harmonic transition-state theory on r2SCAN+rVV10//rev-vdW-DF2 predicts that the reaction MoHCp(CO)3* + O* → MoH(CO)3* + cyclo[CH(O)CHCHCHCH]* on Mo(110) (remark: the same calculation in rev-vdW-DF2 missed its lab check on barriers; only an estimate, as no saddle converged) has a log10 of the forward rate constant in s⁻¹ at 200 °C, per site at unit coverages of -19.4, a log10 of the forward rate constant in s⁻¹ at 300 °C, per site at unit coverages of -13.7, a log10 of the forward rate constant in s⁻¹ at 400 °C, per site at unit coverages of -9.6 and a log10 k_b (s⁻¹ per site, unit coverages) at 300 °C of -2.4.
harmonic transition-state theory on rev-vdW-DF2 predicts that the reaction Ru(hfac)2(CO)2* + H* → Ru(hfac)(CO)2* + Hhfac* on Ru(0001) (Hhfac: hexafluoroacetylacetone (enol), hfac: hexafluoroacetylacetonate) (remark: this method missed its lab check on barriers; only an estimate, as no saddle converged) has a log10 of the forward rate constant in s⁻¹ at 200 °C, per site at unit coverages of -3.5, a log10 of the forward rate constant in s⁻¹ at 300 °C, per site at unit coverages of -0.1, a log10 of the forward rate constant in s⁻¹ at 400 °C, per site at unit coverages of 2.3 and a log10 k_b (s⁻¹ per site, unit coverages) at 300 °C of -10.9.
harmonic transition-state theory on RPBE//rev-vdW-DF2 predicts that the reaction SiHOC(CH3)(CHC(CH3)(O))* → acac* + SiH* on Ir(111) (acac: acetylacetonate) has a base-10 logarithm of the forward reaction rate constant in s⁻¹ at 200 °C of 6.3, a base-10 logarithm of the forward reaction rate constant in s⁻¹ at 300 °C of 7.4, a base-10 logarithm of the forward reaction rate constant in s⁻¹ at 400 °C of 8.2 and a log10 k_b (s⁻¹ per site, unit coverages) at 300 °C of 8.6.
harmonic transition-state theory on RPBE//rev-vdW-DF2 predicts that the bond scission of adsorbed CH₃NCH that gives CH₃NC* and H* on rhodium (111) has a base-10 logarithm of the forward reaction rate constant in s⁻¹ at 200 °C of 7.4, a base-10 logarithm of the forward reaction rate constant in s⁻¹ at 300 °C of 8.5, a base-10 logarithm of the forward reaction rate constant in s⁻¹ at 400 °C of 9.3 and a log10 k_b (s⁻¹ per site, unit coverages) at 300 °C of 3.8.
harmonic transition-state theory on r2SCAN+rVV10//rev-vdW-DF2 gives the reaction Zn(iPr-amd)* → Zn* + iPr-amd* on Co(0001) (iPr-amd: N,N'-diisopropylacetamidinate) (remark: the same calculation in rev-vdW-DF2 missed its lab check on barriers; its magnetic state may differ from rev-vdW-DF2's) a base-10 logarithm of the forward reaction rate constant in s⁻¹ at 200 °C of 6.4, a base-10 logarithm of the forward reaction rate constant in s⁻¹ at 300 °C of 7.3, a base-10 logarithm of the forward reaction rate constant in s⁻¹ at 400 °C of 8.0 and a log10 k_b (s⁻¹ per site, unit coverages) at 300 °C of 6.2.
harmonic transition-state theory on RPBE//rev-vdW-DF2 gives the reaction Mo(NH2)F* → Mo(HF)(NH)* on Mo/N-terminated β-Mo2N(001) a base-10 logarithm of the forward reaction rate constant in s⁻¹ at 200 °C of -8.5, a base-10 logarithm of the forward reaction rate constant in s⁻¹ at 300 °C of -4.4, a base-10 logarithm of the forward reaction rate constant in s⁻¹ at 400 °C of -1.5 and a log10 k_r (s⁻¹) for the reverse reaction at 300 °C of 11.6.